Calculated properties

| Compound | Space group | System | Method | Largest atomic spin magnetic moment [μ_B] |
|---|---|---|---|---|
| TlMnSbI6 | P312 | (11-20) surface, 3.8 Å film | DFT-HSE06 | 4.625 |